Calculated properties

Formula & Case & Functional & Remark & Calculated mean energy of the S p level in the gap (above the valence band edge) [eV] & Calculated bottom of the S p level in the gap (above the valence band edge) [eV] & Calculated top of the S p level in the gap (above the valence band edge) [eV] & in-gap S p-level filling [%] & Share on S of the S p level in the gap [%] \\
\hline
SnO2 (P42/mnm) with S on 3.12% of the O sites (1.7×10²¹ cm⁻³) & periodic array of neutral dopants, at the undoped r2SCAN lattice, site symmetry m, no spin-orbit coupling & r2SCAN & not checked against measurements; another form is close in energy, and other methods may prefer it; the valence band edge is ill-defined & 0.34 & 0.31 & 0.39 & 100 & 46 \\